formula & space group & system & functional & result \\
\hline
AlNbHfC & P-3m1 & (10-10) slab, t$_{film}$ = 13.9 Å & PET-OMAD-S (machine-learned potential) & surface formation energy 2.57 J/m^2 \\
2H-CdI2 & P-3m1 & sheet, 4 layers & PBE+D3(BJ) & cleavage energy 0.23 J/m^2 \\